Crystal & Symmetry & Theory & Result \\
\hline
TaRu5Si4 & P4/mmm, No. 123 & DFT-PBEsol & bulk modulus 277 GPa \\
TaRu3Ga2 & P4/mmm, No. 123 & DFT-PBEsol & polycrystalline shear modulus in the Voigt-Reuss-Hill approximation 112.2 GPa; Young's modulus (Voigt–Reuss–Hill average) 291.7 GPa; c11 407.5 GPa; c12 167.9 GPa; c13 159.7 GPa; c33 394.6 GPa \\